Simulation summary

At the DFT-HSE06 level, Al3PAs2 (I-4m2) (+1.6% biaxial strain in the (110) plane) shows a cell volume per atom of 22.4 Å³ per atom. According to PET-MAD-S 1.6 (machine-learned potential), Cu4W (I4/mmm) has a cell volume per atom of 12.4 Å³ per atom.